DFT results

According to SCAN, TiWO5 (Amm2) has a theoretical bandgap energy of 0.00 eV.
According to HSE12, In2Ga2AlAs5 (R3m) has a theoretical bandgap energy of 0.99 eV.
According to HSE06, magnesium zinc selenide (MgZnSe2) (#160) (-3.6% biaxial strain in the (0001) plane, other dimensions held) has a theoretical bandgap energy of 3.00 eV.
According to HSE12s, titanium carbide (Ti3C) (#63) has a theoretical bandgap energy of 0.00 eV.
At the HSE06 level, hexagonal Co3N (+0.75% uniaxial strain along [0001]) shows a theoretical bandgap energy of 0.00 eV.
At the HSE06 level, YScW10 intermetallic (#12) shows a theoretical bandgap energy of 0.00 eV.
At the evGW0@r2SCAN level, BSi2As (#122) (+1.5% biaxial strain in the (001) plane) shows a theoretical bandgap energy of 0.64 eV.
At the HSE06 level, BeAg2I2Br2 (#42) shows a theoretical bandgap energy of 3.60 eV.
According to HSE06+D3(BJ), 2H-SnS2 (P-3m1) (+1.6% uniaxial strain along [11-20], other dimensions held) has a theoretical bandgap energy of 2.20 eV. As measured, unstrained SnS2 (P-3m1) has a band gap of 2.2 eV (298 K, direct).
At the r2SCAN level, platinum boride (Pt2B) (#194) shows a theoretical bandgap energy of 0.00 eV.
According to sX-LDA, chalcostibite CuSbS2 (#62) (at 6 GPa) has a theoretical bandgap energy of 1.48 eV. As measured, CuSbS2 (Pnma) at ambient pressure has a band gap of 1.5 eV (approximate).
At the GLLB-SC level, BiSeBr (#11) (+1.12% shear strain between [010] and [100]) shows a theoretical bandgap energy of 2.44 eV. In experiments on unstrained BiSeBr (Pnma), the optical gap is 1.54 eV (light polarised E perpendicular to c).
At the HSE06 level, NaIn3P2Te2 (#115) (-1% biaxial strain in the (001) plane) shows a theoretical bandgap energy of 1.12 eV.
According to HSE06, CsMg4As3 (P4/mmm) has a theoretical bandgap energy of 1.81 eV.
At the MS0 level, scandium copper oxide (Sc3CuO) (#221) shows a theoretical bandgap energy of 0.00 eV.
At the optB88-vdW level, zirconium tin platinum selenide (ZrSnPt3Se10) (#156) (at 6 GPa) shows a theoretical bandgap energy of 0.00 eV.
At the HSEsol level, cesium aluminum selenide (CsAlSe2) (#15) shows a theoretical bandgap energy of 3.64 eV.
At the HSE06 level, barium monoferrite (BaFe2S4) (#87) shows a theoretical bandgap energy of 2.46 eV.
According to r2SCAN+rVV10, PdTeO3 (#11) (+1% biaxial strain in the (001) plane) has a theoretical bandgap energy of 0.88 eV.
According to LDA, Ba3SrAg4Se6 (Cm) has a theoretical bandgap energy of 0.86 eV.
According to PBEsol+DMFT, tantalum vanadium tungsten carbide (Ta3VW2C3) (#156) has a theoretical bandgap energy of 0.00 eV.
According to vdW-DF2, NaBaBiWO6 (#216) has a theoretical bandgap energy of 2.07 eV.
At the HSE06 level, Zr4Ta4ZnAu3 intermetallic (#107) shows a theoretical bandgap energy of 0.00 eV.
According to PBEsol, tantalum ruthenium arsenide (TaRuAs) (#216) has a theoretical bandgap energy of 0.54 eV.
At the r2SCANh level, lithium lanthanum niobium oxide (LiLa2NbO6) (#14) (+1.5% shear strain between [001] and [010]) shows a theoretical bandgap energy of 4.90 eV.
At the HISS+SOC level, AlInGa2As3Sb (#38) (+4.5% biaxial strain in the (001) plane) shows a theoretical bandgap energy of 0.41 eV.
According to TASK, InGaAlSb3 (Cc) has a theoretical bandgap energy of 1.25 eV.
At the PBEsol level, B6P (#166) shows a theoretical bandgap energy of 2.39 eV. In the lab, it shows a band gap of 3.3 eV (boron carbide type, 300 K, indirect, E perpendicular to c, optical absorption).
At the HSE12s level, Cd5ZnSSe5 (#146) (-0.5% biaxial strain in the (0001) plane) shows a theoretical bandgap energy of 1.86 eV.
According to r2SCAN0+SOC, magnesium mercury sulfide (MgHg3S4) (#121) has a theoretical bandgap energy of 2.22 eV.
At the PBEsol+DMFT level, yttrium ruthenium zinc carbide (YRu2Zn2C) (#123) shows a theoretical bandgap energy of 0.00 eV.
According to DD-RSH-CAM, CsIF6 (#166) has a theoretical bandgap energy of 7.93 eV.